Calculated properties

At the binary-encounter-Bethe (BEB) theory on Hartree-Fock orbitals with an ωB97M-V threshold level, gaseous Hf(MeCp)2Me(OMe) (name: methoxo(methyl)bis(methylcyclopentadienyl)hafnium) (remark: not checked against measurements; Hartree-Fock's electronic state may differ from DFT's) shows a total electron-impact ionization cross section at 10 eV of 0.941 Å², a total electron-impact ionization cross section at 12 eV of 2.76 Å², a total electron-impact ionization cross section at 15 eV of 6.04 Å², a total electron-impact ionization cross section at 20 eV of 13.8 Å², a total electron-impact ionization cross section at 30 eV of 25.6 Å² and a total electron-impact ionization cross section at 50 eV of 35.5 Å². At the r2SCAN with half a core hole level, an O atom (neighbours Ga at 1.93 Å (which has 4 O), Zn at 2.01 Å (5 O), Zn at 2.06 Å (4 O), In at 2.23 Å (6 O); 3.59 Å from the defect) at an O vacancy (charge +2; the missing O was bonded to 1 In and 3 Zn; nearest metals Zn at 2.0 Å, In at 2.2 Å, Zn at 2.4 Å, Zn at 2.7 Å and Zn at 3.3 Å) in amorphous-phase InGaZnO₄ (remark: such values missed their lab check; a learned potential made the glass; includes a lasting rearrangement of the glass) shows a shift of the onset of the O K-edge absorption (relative to the same atom without the defect) of -0.03 eV and a shift of the centroid of the O K-edge absorption (relative to the same atom without the defect) of -0.07 eV.